Computed values

1. MoRh (Pmma): DFT (PBEsol) volume 14 Å³ per atom
2. BaBi2O6 (barium bismuth oxide) (C2/c, #15): rSCAN (remark: doubtful: it includes the strain energy of another functional's geometry) formation energy -1.5 eV per atom
3. silver indium selenide (AgInSe2) (P42/m, #84): HLE17 electron effective mass 0.56 electron masses
4. ordered WVS0.5Te3.5 (P3m1, #156), +2% (0001) biaxial strain: r2SCAN+rVV10 lattice constant a 3.587 Å, lattice constant c 27.52 Å, density 7.553 g/cm³, mean distance to the nearest neighbour 2.681 Å, shortest distance from Te to its first shell of neighbours 2.704 Å, longest distance from Te to its first shell of neighbours 2.754 Å